Calculated properties

HSE06-D3(BJ)//r²SCAN+rVV10 gives the etch step (*O)3SiH + HF(g) → (*O)2SiHF + *OH (HF breaking the Si-O back bond) on α-cristobalite SiO2(101) with 4.9 Si-H per nm² (A_cell = 1.63 nm²) a calculated thin-slab energy gap before the reaction step, taking surface states into account of 8.43 eV, an E_HOMO − E_vac of the slab before reaction of -8.94 eV, a slab LUMO energy vs. vacuum before the reaction step of -0.51 eV, a calculated band gap of the thin slab at the transition state, including surface states of 8.13 eV and a calculated gap between the highest occupied and lowest unoccupied levels of the thin slab with adsorbed products, including surface states of 8.08 eV.
harmonic transition-state theory on rev-vdW-DF2 predicts that splitting of SiHOC(CH₃)(CHC(CH₃)(O))* on Ni(111) into co-product adsorbates acetylacetonate (acac*) and SiH* (acac: acetylacetonate) (remark: this method missed its lab check on barriers) has a log10(k_f/s⁻¹) at 200 °C of 5.1, a log10(k_f/s⁻¹) at 300 °C of 6.5, a log10(k_f/s⁻¹) at 400 °C of 7.5 and a common logarithm of the rate constant of the back reaction in s⁻¹ per site, at 300 °C and unit coverages of 9.8.
DFT (r2SCAN) gives a freestanding 0.72 nm (0001) film of tantalum(III) nitride (TaN) in P6̄m2 (thickness 5 atomic layers, two Ta-terminated surfaces, plus an ordered top-side Cl adlayer, areal density 6.7 at./nm²) a relaxed interlayer spacing d_1,2 (layers numbered from the top) of 1.437 Å, a relaxed interlayer spacing d_2,3 (layers numbered from the top) of 1.451 Å and a relaxed interlayer spacing d_3,4 (layers numbered from the top) of 1.413 Å.
optB88-vdW//r²SCAN+rVV10 predicts that the reaction [C2H3O2]* + Ru(PhEt)(Et-chd) → [C2H3O2]Ru(PhEt)* + Et-chd (Ru(PhEt)(Et-chd) = (1-ethyl-1,4-cyclohexadiene)(ethylbenzene)ruthenium) at a full inhibitor layer of acetic acid (bound by AcOH → C2H3O2* + ½ H2; 5.6 per nm²) on bare TiN(100) slab (in-plane cell area 1.78 nm²) (remark: not checked against measurements; from a constrained structure, not a true saddle; its electronic state is in doubt) has an activation barrier from the adsorbed state of 5.14 eV.
r²SCAN-D4//ωB97X-D3(BJ) predicts that dissociative electron capture by gaseous SbF₂Cl to give SbFCl⁻ and atomic fluorine (remark: not checked against measurements; a ground state's spin is unsure) has a thermochemical onset at 0 K of 3.29 eV.
PBEsol ΔSCF on r²SCAN+rVV10 geometries predicts that an N atom (in C2H6N; bonded to 2 C, and to 2 Mo of the surface) of reacted ZrCp(NMe2)3 (split into C9H17N2Zr (on Mo and O) and C2H6N (on Mo)) on O(2×1)/Mo(110) with threefold-hollow adsorption at θ_O = 0.5 (at a coverage of 0.89/nm²) (remark: not checked against measurements; other products may be lower) has a N 1s core-electron binding energy shift ΔCEBE relative to N with 2 C and Zr as bonded neighbours in ZrCp(NMe2)3 vapour, after adding the work function of the surface without the adsorbate of 0.53 eV.
rev-vdW-DF2//r²SCAN+rVV10 gives the reaction Hf(MeCp)2Me(OMe) → C14H19HfO* + H* (by C-H scission; Hf(MeCp)2Me(OMe) = methoxo(methyl)bis(methylcyclopentadienyl)hafnium) at a full inhibitor layer of acetic acid (bound by AcOH → C2H3O2* + ½ H2; 7.6 per nm²), less one molecule per cell, on Ru (0001), bare (in-plane cell area 1.57 nm²) (remark: not checked against measurements; a product has no bond to the surface, and might desorb) an energy change of reaction from isolated reactants to adsorbed products of 0.68 eV.
r²SCAN+rVV10 gives Yb-doped antipolar orthorhombic Pbca ZrO₂ with 6.25% Yb on the cation sites and 1.56% charge-compensating O vacancies on the O sites (unstressed, disorder represented by a single Zr₃₀Yb₂O₆₃ quasirandom cell) an effective CN of Yb of 6.4, a mean bond length at Yb sites of 2.230 Å, an effective CN of Zr of 6.7, a mean bond length at Zr sites of 2.147 Å, an effective CN of O of 3.4 and a mean bond length at O sites of 2.149 Å.
LAK on r²SCAN geometries predicts that the 36 In atoms in amorphous In-Ga-Zn oxide (In:Ga:Zn = 3:1:2) (defect-free, quenched sample 3) (remark: such values missed their lab check, which had only other elements; a learned potential made the glass) has a mean absolute ¹¹⁵In quadrupolar coupling constant C_Q over all sites of 195 MHz, a ⟨abs(C_Q)⟩ of ¹¹⁵In over the 17 sites with 5 In–O bonds each of 207 MHz and a ⟨abs(C_Q)⟩ of ¹¹⁵In over the 18 sites with 6 In–O bonds each of 187 MHz.
a mean-field microkinetic model on r²SCAN+rVV10//rev-vdW-DF2 (worse than guessing on published processes) gives thermal ALD of RuAl on Al-terminated RuAl(100) from Ru(chd)(CO)3, then AlH3(N(CH3)3) (doses: 10 Pa for 2 s then 100 Pa for 10 s, with 5 s purges, chd: 1,3-cyclohexadiene) (remark: this model missed its lab check; growth from the precursor alone may be false; the model has no sink for the precursor's carbon, so any that stays limits growth; some by-products' volatility is assumed; the cycles deposit an excess of the co-reactant's metal, with solid Al2O3 favoured; the co-reactant alone keeps depositing its own metal) a net number of Al atoms deposited per unit area per cycle at 300 °C of 20 atoms/nm², a net number of Ru atoms deposited per unit area per cycle at 300 °C of 0.00 atoms/nm², a net number of Al atoms deposited per unit area per cycle at 400 °C of 1600 atoms/nm² and a net number of Ru atoms deposited per unit area per cycle at 400 °C of 0.00 atoms/nm².
LAK + Boltzmann transport with a constant mean free path predicts that Sc₂Au₂Sn in P4/mbm (r2SCAN lattice parameters and atomic positions) (remark: the same calculation in r2SCAN missed its lab check; so anisotropic that a polycrystal's value can lie far from the mean) has a normal Hall coefficient at 295 K (low field along a, negative for n-type conduction) of -1.51 ×10⁻¹⁰ m³/C, a low-field ordinary Hall coeff. (295 K, B ∥ c, n-type negative) of 9.53 ×10⁻¹⁰ m³/C and an ordinary Hall effect (OHE) coefficient averaged over orientations at 295 K (weak field, negative for electrons) of 2.17 ×10⁻¹⁰ m³/C.
r²SCAN+rVV10 predicts that a substrate-free ZrO₂ film with a thickness of 5 cation layers, cut parallel to the (111) plane of the polar Pca21 crystal (polar axis: c, adsorbed H₂O: 6 per face, cell area: 46 Å²) (remark: not checked against measurements) has an average metal–oxygen bond distance for O bonded to 3 cations at the positively poled surface of 2.12 Å, an average Bader charge of 3-fold coordinated O on the positive polar surface of -1.32 e, an average metal–oxygen bond distance for O bonded to 4 cations at the positively poled surface of 2.20 Å, an average Bader charge of 4-fold coordinated O on the positive polar surface of -1.35 e, a mean metal–OH distance for OH bonded to 1 metal atom at the positive polar face of 2.18 Å and a ⟨q_Bader⟩ for OH coordinated by 1 cation on the positive polar face of -0.70 e.
transition-state theory on ωB97M-V//PBE0-D3(BJ) gives the gas-phase reaction BCl2(NMe2) → BHCl2 + MeN=CH2 (remark: not checked against measurements) a log10 of the high-pressure-limit unimolecular rate constant k∞ in s⁻¹ at 200 °C of -16.7, a log10 of the high-pressure-limit unimolecular rate constant k∞ in s⁻¹ at 300 °C of -11.4 and a log10 of the high-pressure-limit unimolecular rate constant k∞ in s⁻¹ at 400 °C of -7.7.
r²SCAN+rVV10 predicts that wurtzite-type AlN with scandium substituted on 50% of the cation sites ((0001)-oriented film at -2% biaxial strain, single Al₂₄Sc₂₄N₄₈ special quasirandom structure, monodomain) (remark: not checked against measurements) has an effective piezoelectric coefficient d33,f of a clamped film along the film normal of 17.39 pm/V.
r²SCAN+rVV10//rev-vdW-DF2 predicts that Hf/N-terminated HfN(100) with adsorbed NH₂NH (remark: the same calculation in rev-vdW-DF2 missed its lab check; the program warned about an electronic state) has a formation energy (reference species: NH₃(g), H₂(g)) of 0.00 eV.
r²SCAN+rVV10 predicts that Pt monovacancy in a freestanding 1T-phase PtS₂ monolayer (remark: such values missed their lab check) has a (2+/+) charge transition level above the VBM of -0.80 eV, a (2+/+) charge transition level below the CBM of 2.87 eV, a (+2/+1) charge transition level relative to the vacuum level of -7.48 eV, a (+/0) charge transition level above the VBM of 0.35 eV, a donor ionization energy (+/0) of 1.71 eV and a (+1/0) charge transition level relative to the vacuum level of -6.33 eV.
DFT (LDA) predicts that an anatase cell of 12 TiO₂ units in which magnesium replaces 1 of the titanium atoms and 1 oxygen atom is missing (fully optimized lattice, most stable atomic arrangement found) (remark: the same calculation in r2SCAN+rVV10 missed its lab check; these methods wrongly put other TiO2 phases below rutile) has a total-energy difference (this phase minus rutile) of -25.8 meV per formula unit.
rev-vdW-DF2 gives B absorbed interstitially just under the Si-terminated (112) surface of MoSi₂ (tetragonal) (1.2 × 10¹⁴ B atoms/cm², most stable position in the 2.15–4.3 Å depth range) a maximum relaxation distance of any host atom of 0.48 Å and an elastic strain energy stored in the host lattice of 1.51 eV.
ωB97M-V//ωB97X-D3(BJ) gives the gas-phase dissociation GeEtCl3⁺ → GeEtCl2⁺ + Cl (remark: not checked against measurements) an E_diss at 0 K of 1.40 eV.
HSE06 on r²SCAN+rVV10 geometries predicts that wurtzite-type GaN with gadolinium substituted on 8.33% of the cation sites ((0001) film, ε_xx = ε_yy = 0%, single SQS cell (Ga₄₄Gd₄N₄₈), lowest unconstrained switching pathway found, 48 f.u. switched) (remark: not checked against measurements) has a transition-state energy for polarization switching, relative to the initial polar state of 91.6 meV per formula unit.
DD-PBE0 on HSE06 geometries predicts that Bᵢ in diamond cubic elemental silicon (charge 0, spin 1/2, about Cs symmetry, nucleus: Si with 4 Si at 2.32 to 2.38 Å, 4.58 Å from the atom with the most spin) (remark: this charge is never the stable one) has a local spin population from Voronoi analysis of 0.035 electrons.
transition-state theory with Eckart tunneling on PBE0-D3(BJ)//ωB97X-D3(BJ) predicts that the gas-phase reaction SiCl(CH3)3 + cyclo[OSiH2OSiH2OSiH2] → Si(CH3)3(OSiH2OSiH2OSiH2Cl) (second reactant: a molecular model of a siloxane ring of three Si; surface modeled: silica) (remark: not checked against measurements; part of the path wasn't followed, so the barrier may be higher) has a log10 k at 100 °C (high-pressure limit, k in cm³ molecule⁻¹ s⁻¹) of -35.2, a log10 k at 200 °C (high-pressure limit, k in cm³ molecule⁻¹ s⁻¹) of -31.0, a log10 k at 300 °C (high-pressure limit, k in cm³ molecule⁻¹ s⁻¹) of -28.2 and a log10 k at 400 °C (high-pressure limit, k in cm³ molecule⁻¹ s⁻¹) of -26.2.
r²SCAN + a Boltzmann size-effect model predicts that Ni₃Sn in Pmmn ((110) top surface, current along [001], single crystal, fully diffuse surfaces, setting with a < b) (remark: not checked against measurements; its bulk resistivity comes from a calculation that missed its lab check) has a square-wire resistivity at 295 K and 5 nm linewidth of 29.1 μΩ·cm, a square-wire resistivity at 295 K and 10 nm linewidth of 18.0 μΩ·cm and a square-wire resistivity at 295 K and 20 nm linewidth of 12.5 μΩ·cm.
RPBE on rescaled r²SCAN geometries gives a freestanding 1.24 nm (111) film of copper (Cu) in Fm3̄m (6 atomic layers thick, top surface covered by an ordered hydrogen overlayer at 9 atoms nm⁻²) (remark: not checked against measurements) an E_ads per H atom (vs. ½ H₂, negative = exothermic, ZPE excluded) of -0.04 eV.
ωB97M-V/C-PCM//B3LYP-D4 gives the aqueous-phase reaction of HF, aided by H₃O⁺, with the silicon nitride model compound Si(NH₂)₃-NHSi(NH₂)₃ to break the Si–N bond (associative route in 1 M pre-associated etchant with 3 extra explicit solvent waters) (remark: this method missed its lab check) a Gibbs energy of the seventh transition state relative to the separated reactants (H transfer, 25 °C) of -113.6 kJ/mol, a Gibbs free energy of intermediate 7 (adduct) relative to the separated reactants at 25 °C of -131.6 kJ mol⁻¹, a Gibbs energy of the eighth transition state relative to the separated reactants (Si-N breaks, 25 °C) of -117.5 kJ/mol and a relative Gibbs energy of the post-reaction complex (25 °C, separated reactants as zero) of -171.1 kJ mol⁻¹.
HSE06 on r²SCAN geometries predicts that SiGe (F-43m) with Bi replacing 3.7% of the Si atoms (8.7×10²⁰ cm⁻³) (atomically ordered alloy, neutral dopants on a regular lattice, r2SCAN cell of the dopant-free crystal, SOC off) (remark: not checked against measurements) has a conduction valley offset ΔE_L from the band edge (undoped host) of 0.430 eV and a shift of the L-point conduction band valley relative to E_C after doping of 0.001 eV.
CCSD(T)//ωB97X-D3(BJ) gives gaseous SnHI2 (name: hydridodiiodotin) (remark: not checked against measurements) a vertical IE of 8.16 eV, an adiabatic ionization energy of 7.56 eV and an adiabatic electron affinity of 3.36 eV.
rev-vdW-DF2 predicts that gaseous AlC12H27S3, the monomer of Al2(StBu)6 (from the crystal with space group P-1, 1 formula unit per primitive cell, an ordered model of a disordered crystal) has a dipole moment of 0.02 D.
LDA on r²SCAN+rVV10 geometries predicts that the short-circuited Mo(110)/Pca2_1-Hf₀.₅Zr₀.₅O₂(001)/Mo(110) heterostructure (film: ordered alloy of 8 cation planes, electrodes: bcc Mo strained to the film, interfaces: abrupt, single domain, P reference: cubic fluorite, added H at top interface: 1/2 per outermost cation, P direction: away from top interface) (remark: not checked against measurements) has an electric field across the film thickness (negative when opposing the polarisation) of -0.9 MV/cm.
CCSD(T)//PBE0-D3(BJ) gives the gas-phase reaction Mg(EtCp)2 + NH3 → Mg(EtCp)(NH2) + EtCpH (remark: not checked against measurements; the saddle lies below the separated products; the barrier from the reactants' complex may be much higher) a one-step activation enthalpy at 298 K relative to the separated reactants of 71.5 kJ mol⁻¹.
transition-state theory on optB88-vdW//r²SCAN+rVV10 (no better than guessing on published processes) predicts that the initial uptake of tetrakis(tert-butoxo)hafnium after the inhibitor butanal (100 Pa; a full layer wherever it stays) on clean W(110) vs. amorphous HfO₂ with 6.7 OH/nm² (10 Pa precursor partial pressure) (remark: r2SCAN+rVV10 missed its lab check on sticking probabilities; first steps on ideal surfaces, not a film's selectivity; one patch of a glass that a learned potential made; this approach missed its lab check on selectivity; uptake on HfO2 is rough; uptake on W(110) may be too high) has a log10 of the uptake selectivity for W(110) over HfO₂ (ratio of rates) at 150 °C of -29.6, a log10 of the uptake selectivity for W(110) over HfO₂ (ratio of rates) at 250 °C of -26.1 and a log10 of the uptake selectivity for W(110) over HfO₂ (ratio of rates) at 350 °C of -23.7.
harmonic transition-state theory on RPBE//rev-vdW-DF2 gives the reaction Ta(CH3)3Cl* → Ta(CH3)2Cl* + CH3* on Al-terminated Al3Ta(110) a log10(k_f/s⁻¹) at 200 °C of 8.4, a log10(k_f/s⁻¹) at 300 °C of 9.4, a log10(k_f/s⁻¹) at 400 °C of 10.1 and a common logarithm of the rate constant of the back reaction in s⁻¹ per site, at 300 °C and unit coverages of 7.7.